Calculated properties

lithium–nitrogen neutral-atom pair in isolation, lowest electronic state found, relative to the separated-atom limit by scalar-relativistic CCSD(T) (remark: not checked against measurements) -> interaction energy (0.6 Å apart) 35.85 eV, interaction energy (0.7 Å apart) 23.03 eV, interaction energy (0.8 Å apart) 15.50 eV, interaction energy (0.9 Å apart) 10.45 eV, interaction energy (1 Å apart) 6.894 eV, interaction energy (1.1 Å apart) 4.440 eV
an isolated pair of neutral Ti and In atoms, lowest electronic state found, relative to the separate atoms by scalar-relativistic r²SCAN (remark: not checked against measurements) -> interaction energy (0.25 Å apart) 11020.6 eV, interaction energy (0.3 Å apart) 7165.8 eV, interaction energy (0.35 Å apart) 4824.2 eV, interaction energy (0.4 Å apart) 3378.3 eV, interaction energy (0.45 Å apart) 2442.2 eV, interaction energy (0.5 Å apart) 1816.4 eV
nickel–rubidium neutral-atom pair in isolation, lowest electronic state found, relative to the separated-atom limit by scalar-relativistic r²SCAN (remark: not checked against measurements) -> interaction energy (0.25 Å apart) 10542.1 eV, interaction energy (0.3 Å apart) 6933.6 eV, interaction energy (0.35 Å apart) 4587.6 eV, interaction energy (0.4 Å apart) 3173.2 eV, interaction energy (0.45 Å apart) 2280.4 eV, interaction energy (0.5 Å apart) 1664.6 eV
an isolated pair of neutral O and Cu atoms, lowest electronic state found, relative to the separate atoms by scalar-relativistic ωB97M-V (remark: not checked against measurements) -> interaction energy (1.5 Å apart) -2.132 eV
lithium–cesium neutral-atom pair in isolation, lowest electronic state found, relative to the separated-atom limit by scalar-relativistic r²SCAN (remark: not checked against measurements) -> interaction energy (0.1 Å apart) 10933.1 eV, interaction energy (0.125 Å apart) 7569.1 eV, interaction energy (0.15 Å apart) 5541.5 eV, interaction energy (0.2 Å apart) 3282.9 eV, interaction energy (0.25 Å apart) 2079.1 eV, interaction energy (0.3 Å apart) 1381.7 eV
silicon–copper neutral-atom pair in isolation, lowest electronic state found, relative to the separated-atom limit by scalar-relativistic r²SCAN (remark: not checked against measurements) -> interaction energy (0.2 Å apart) 7745.2 eV, interaction energy (0.25 Å apart) 4888.6 eV, interaction energy (0.3 Å apart) 3191.4 eV, interaction energy (0.35 Å apart) 2161.0 eV, interaction energy (0.4 Å apart) 1502.8 eV, interaction energy (0.45 Å apart) 1074.0 eV
phosphorus–molybdenum neutral-atom pair in isolation, lowest electronic state found, relative to the separated-atom limit by scalar-relativistic ωB97M-V (remark: not checked against measurements) -> interaction energy (1.8 Å apart) -1.340 eV, interaction energy (2 Å apart) -2.759 eV
indium–lanthanum neutral-atom pair in isolation, lowest electronic state found, relative to the separated-atom limit by scalar-relativistic r²SCAN (remark: not checked against measurements; r2SCAN's free La atom has a configuration that isn't the lowest in CCSD(T)) -> interaction energy (1.1 Å apart) 191.9 eV, interaction energy (1.2 Å apart) 128.1 eV, interaction energy (1.3 Å apart) 87.76 eV, interaction energy (1.4 Å apart) 61.10 eV, interaction energy (1.5 Å apart) 42.70 eV, interaction energy (1.6 Å apart) 29.63 eV
an isolated pair of neutral B and I atoms, lowest electronic state found, relative to the separate atoms by scalar-relativistic r²SCAN (remark: not checked against measurements) -> interaction energy (1.8 Å apart) -2.588 eV, interaction energy (2 Å apart) -3.628 eV
aluminum–silicon neutral-atom pair in isolation, lowest electronic state found, relative to the separated-atom limit by scalar-relativistic MP2 (remark: not checked against measurements) -> interaction energy (0.125 Å apart) 9380.9 eV, interaction energy (0.15 Å apart) 6915.2 eV, interaction energy (0.2 Å apart) 4069.9 eV, interaction energy (0.25 Å apart) 2560.0 eV, interaction energy (0.3 Å apart) 1704.3 eV, interaction energy (0.35 Å apart) 1196.8 eV
potassium–lead neutral-atom pair in isolation, lowest electronic state found, relative to the separated-atom limit by scalar-relativistic r²SCAN (remark: not checked against measurements) -> interaction energy (0.7 Å apart) 736.3 eV, interaction energy (0.8 Å apart) 450.2 eV, interaction energy (0.9 Å apart) 287.2 eV
zinc–xenon neutral-atom pair in isolation, lowest electronic state found, relative to the separated-atom limit by scalar-relativistic r²SCAN (remark: not checked against measurements) -> interaction energy (0.7 Å apart) 767.8 eV, interaction energy (0.8 Å apart) 466.0 eV, interaction energy (0.9 Å apart) 284.5 eV, interaction energy (1 Å apart) 177.2 eV, interaction energy (1.1 Å apart) 113.8 eV, interaction energy (1.2 Å apart) 75.27 eV